Be3MgSe4 (I-42m) / r2SCAN meta-GGA / E_f: -1.02 eV atom⁻¹
BaHgGeSe4 (Ama2) / r²SCAN+rVV10 / E_f: -0.95 eV atom⁻¹
Au6Sc5LuSb8 (I-4) / r²SCAN+rVV10 / E_f: -0.71 eV atom⁻¹
Ge2Se3 (R-3m) / vdW-DF3-opt2 / E_f: -0.20 eV atom⁻¹
Hf8C5 (R-3m) / r2SCAN meta-GGA / E_f: -0.87 eV atom⁻¹
Al4Ga2Sb3As3 (C2) / r²SCAN+rVV10 / E_f: -0.37 eV atom⁻¹
larnite (Ca2SiO4) / r2SCAN meta-GGA / E_f: -3.31 eV atom⁻¹; vs experiment: formation enthalpy = -2308 kJ/mol (monoclinic)
Bi2Pb3Te6 (C2/m) / r²SCANh / E_f: -0.37 eV atom⁻¹
ThFeTe (F-43m) / r2SCAN meta-GGA / E_f: -0.35 eV atom⁻¹
Co2Al4O9 (P-3) / r2SCAN meta-GGA / E_f: -2.63 eV atom⁻¹
AlGa3O6 (R-3) / r2SCAN meta-GGA / E_f: -2.37 eV atom⁻¹
AlBiSe2 (R-3m) / r2SCAN meta-GGA / E_f: -0.67 eV atom⁻¹